Computed values

LDA gives the (111) surface plane of face-centered cubic Al (14.0 Å film) a density of states within about 0.2 eV of the Fermi energy of 0.466 states/eV per atom. LDA gives Al1 Mn2 Ta1 (space group #225) a density of states within about 0.2 eV of the Fermi energy of 0.803 states/eV per atom, an average vF of 2.291 10⁵ m/s, a spin polarization ratio near the Fermi energy of -86.04 % and a largest single-site spin moment (m_max) of 1.119 μ_B. LDA gives a (110)-oriented film of Sc1 Si4 V1 (about 8 Å thick (on the ordered crystal's own axes), with Y for the outermost Sc) (remark: doubtful: the cells may differ in a second way, such as a distortion that only some of them made, so their differences needn't come from the stated change) a density of states within about 0.2 eV of the Fermi energy of 0.753 states/eV per atom and a largest single-site spin moment (m_max) of 0.000 μ_B. PBE predicts that the (001) surface plane of MnP-type PtSi (12.0 Å film) has a density of states within about 0.2 eV of the Fermi energy of 0.329 states/eV per atom. PBE gives the (010) surface of FeNiB2 (space group Pmn21) (10.2 Å film) (remark: doubtful) a density of states within about 0.2 eV of the Fermi energy of 0.643 states/eV per atom. PBE+D3(BJ) gives an atomically thin sheet of Mo1 Te4 W1 (space group #6) (1 layer) a density of states within about 0.2 eV of the Fermi energy of 0.186 states/eV per atom. PBE gives the (11-20) surface of NiSnSb2 (space group R3m) (8.3 Å film) a density of states within about 0.2 eV of the Fermi energy of 0.507 states/eV per atom. PBEsol gives the (100) surface plane of Ge2 Ni1 Pd1 (space group #31) (3.5 Å film) a density of states within about 0.2 eV of the Fermi energy of 0.587 states/eV per atom.